Cd5HgTe6 [P3m1] was studied in PBE0@PBE, where its computed minimum direct band gap equals 1.508 eV.